Calculated properties

compound; space group; case; functional; remark; result
AlSc3N4; No. 215; -; PBE; -; "mass density 3.325 g/cc; nearest-neighbor distance averaged over all atoms 2.013 Å; unit-cell edge length a 4.774 Å; average distance d_avg from Al to the 4 nearest atoms 1.957 Å; average distance d_avg from Sc to the 4 nearest atoms 2.107 Å"
Zr4C3N; No. 166; neutral interstitial O, 32-atom supercell, referenced to the pure elements; LDA; doubtful: it includes the strain energy of another functional's geometry; formation energy -0.3 eV